First-principles data

CCSD(T)//ωB97X-D3(BJ) gives the gas-phase DEA channel SnCl(OH) + e⁻ → SnCl⁻ + OH (remark: not checked against measurements) a 0 K thermochemical threshold energy of 2.68 eV. r2SCAN-D4//ωB97X-D3(BJ) gives dissociative electron capture by Ir(SiH3) in the gas phase to form Ir⁻ and SiH3 (remark: not checked against measurements) a 0 K thermochemical threshold energy of 1.55 eV. PBE0-D3(BJ)//ωB97X-D3(BJ) predicts that the gas-phase dissociative ionization e⁻ + GeMe(OH) → Ge(OH)⁺ + CH3 + 2 e⁻ (remark: not checked against measurements) has a 0 K thermochemical threshold energy of 9.64 eV. r2SCAN-D4//ωB97X-D3(BJ) gives the gas-phase dissociative electron attachment e⁻ + MoCp2H → MoCp2⁻ + H (remark: not checked against measurements) a 0 K thermochemical threshold energy of 2.16 eV. ωB97M-V//ωB97X-D3(BJ) gives the gas-phase DEA channel Co(CO)2 + e⁻ → Co(CO)⁻ + CO (remark: not checked against measurements; the double hybrid and the other functionals disagree; spin-contaminated) a 0 K thermochemical threshold energy of 0.98 eV. CCSD(T)//ωB97X-D3(BJ) gives the NH2⁺ + Ru(NH2)2 + 2e⁻ fragmentation channel of gas-phase Ru(NH2)3 under electron impact (remark: not checked against measurements; a ground state's spin is unsure) a 0 K thermochemical threshold energy of 14.46 eV. PBE0-D3(BJ)//ωB97X-D3(BJ) predicts that the gas-phase ion-pair formation e⁻ + SiH3(Me-amd) → SiH2(Me-amd)⁺ + H⁻ + e⁻ (Me-amd: N,N'-dimethylacetamidinato) (remark: not checked against measurements) has a 0 K thermochemical threshold energy of 7.50 eV. r2SCAN-D4//ωB97X-D3(BJ) gives the gas-phase DI process e⁻ + Ni(CO)2(PH3) → 2e⁻ + Ni(CO)2⁺ + PH3 (remark: not checked against measurements; the double hybrid and the other functionals disagree) a 0 K thermochemical threshold energy of 9.64 eV. ωB97M-V//ωB97X-D3(BJ) gives the gas-phase dissociative electron attachment e⁻ + SiF3(OPh) → SiF2(OPh)⁻ + F (remark: not checked against measurements) a 0 K thermochemical threshold energy of 4.48 eV. ωB97M-V//ωB97X-D3(BJ) gives the gas-phase DI process e⁻ + (CH2SiH3)2 → 2e⁻ + SiH3CH2CH2⁺ + SiH3 (parent molecule: 1,4-disilabutane) (remark: not checked against measurements) a 0 K thermochemical threshold energy of 10.50 eV. ωB97M-V//ωB97X-D3(BJ) predicts that the gas-phase dissociative ionization e⁻ + C6H5Cl → Ph + Cl⁺ + 2 e⁻ (parent molecule: chlorobenzene) has a 0 K thermochemical threshold energy of 17.20 eV. r2SCAN-D4//ωB97X-D3(BJ) gives the gas-phase dissociative ionization e⁻ + MoO2(Me-amd)2 → MoO2(Me-amd) + Me-amd⁺ (rearranged) + 2 e⁻ (Me-amd: N,N'-dimethylacetamidinato) (remark: not checked against measurements) a 0 K thermochemical threshold energy of 11.09 eV. CCSD(T)//ωB97X-D3(BJ) predicts that the gas-phase ion-pair formation e⁻ + BHCl → BCl⁺ + H⁻ + e⁻ (remark: not checked against measurements) has a 0 K thermochemical threshold energy of 11.84 eV. r2SCAN-D4//ωB97X-D3(BJ) predicts that the gas-phase ion-pair formation e⁻ + MoO2Cl(OtBu) → MoOCl(OtBu)⁺ + O⁻ + e⁻ (remark: not checked against measurements) has a 0 K thermochemical threshold energy of 12.79 eV. ωB97M-V//ωB97X-D3(BJ) gives the gas-phase DEA channel RhO(OH)2 + e⁻ → RhO(OH)⁻ + OH (remark: not checked against measurements; unsure, as CCSD(T) disagrees) a 0 K thermochemical threshold energy of 0.51 eV. B2GP-PLYP-D3(BJ)//ωB97X-D3(BJ) gives the H⁺ + OF⁻ ion-pair channel of gas-phase HOF under electron impact (remark: not checked against measurements) a 0 K thermochemical threshold energy of 15.46 eV. CCSD(T)//ωB97X-D3(BJ) predicts that the gas-phase dipolar dissociation e⁻ + IrCl2(NH2) → IrCl2⁻ + NH2⁺ + e⁻ (remark: not checked against measurements) has a 0 K thermochemical threshold energy of 10.79 eV. r2SCAN-D4//ωB97X-D3(BJ) predicts that the gas-phase dissociative ionization e⁻ + GaMe(OMe) → GaMe⁺ + OCH3 + 2 e⁻ (remark: not checked against measurements) has a 0 K thermochemical threshold energy of 10.08 eV. r2SCAN-D4//ωB97X-D3(BJ) predicts that O2⁺ formation from gas-phase O3 (e⁻ + O3 → O2⁺ + O + 2e⁻) (parent molecule: ozone) has a 0 K thermochemical threshold energy of 13.34 eV. CCSD(T)//ωB97X-D3(BJ) predicts that the F⁻ + HfHF2⁺ ion-pair channel of gas-phase HfHF3 under electron impact (remark: not checked against measurements) has a 0 K thermochemical threshold energy of 11.49 eV. B2GP-PLYP-D3(BJ)//ωB97X-D3(BJ) gives the gas-phase DEA reaction CHFBrI + e⁻ → CHFI⁻ + Br (remark: not checked against measurements) a 0 K thermochemical threshold energy of 1.21 eV. CCSD(T)//ωB97X-D3(BJ) gives SbBr⁺ formation from gas-phase SbBr2 (e⁻ + SbBr2 → SbBr⁺ + Br + 2e⁻) (remark: not checked against measurements) a 0 K thermochemical threshold energy of 10.80 eV. ωB97M-V//ωB97X-D3(BJ) gives the gas-phase dissociative ionization e⁻ + Si(nBu)Cl2 → Si(nBu)Cl + Cl⁺ + 2 e⁻ (remark: not checked against measurements) a 0 K thermochemical threshold energy of 16.25 eV. PBE0-D3(BJ)//ωB97X-D3(BJ) predicts that the gas-phase dissociative electron attachment e⁻ + TiCl3(OMe) → TiCl2(OMe) + Cl⁻ (remark: not checked against measurements) has a 0 K thermochemical threshold energy of 0.43 eV. ωB97M-V//ωB97X-D3(BJ) gives the gas-phase dissociative ionization e⁻ + GeCl3(StBu) → GeCl3⁺ + StBu + 2 e⁻ (remark: not checked against measurements) a 0 K thermochemical threshold energy of 11.56 eV. ωB97M-V//ωB97X-D3(BJ) gives the OH⁺ + BCl(OH) + 2e⁻ fragmentation channel of gas-phase BCl(OH)2 under electron impact (remark: not checked against measurements) a 0 K thermochemical threshold energy of 19.32 eV. r2SCAN-D4//ωB97X-D3(BJ) predicts that the gas-phase DEA reaction MoH2 + e⁻ → MoH⁻ + H (remark: not checked against measurements; a ground state's spin is unsure) has a 0 K thermochemical threshold energy of 2.01 eV. B2GP-PLYP-D3(BJ)//ωB97X-D3(BJ) predicts that the gas-phase dissociative electron attachment e⁻ + S(OMe)2 → S(OMe) + OCH3⁻ (remark: not checked against measurements) has a 0 K thermochemical threshold energy of 1.16 eV. PBE0-D3(BJ)//ωB97X-D3(BJ) predicts that the gas-phase DEA channel GeH(NH2)3 + e⁻ → GeH(NH2)2⁻ + NH2 (remark: not checked against measurements) has a 0 K thermochemical threshold energy of 2.26 eV. ωB97M-V//ωB97X-D3(BJ) predicts that the gas-phase DI process e⁻ + CH2SiH3 → 2e⁻ + SiH3⁺ + CH2 (parent molecule: silylmethyl radical) (remark: not checked against measurements) has a 0 K thermochemical threshold energy of 12.19 eV. PBE0-D3(BJ)//ωB97X-D3(BJ) predicts that the gas-phase dissociative electron attachment e⁻ + TeH(NCO) → TeH + NCO⁻ (remark: not checked against measurements) has a 0 K thermochemical threshold energy of -0.99 eV. ωB97M-V//ωB97X-D3(BJ) gives dissociative electron attachment to gas-phase PtBr2(CO) yielding Br⁻ and PtBr(CO) (remark: not checked against measurements) a 0 K thermochemical threshold energy of -1.31 eV.